Ti2Ga (10-12) surface (P6_3/mmc) by DFT-r2SCAN -> surface energy γ 2.05 J/m^2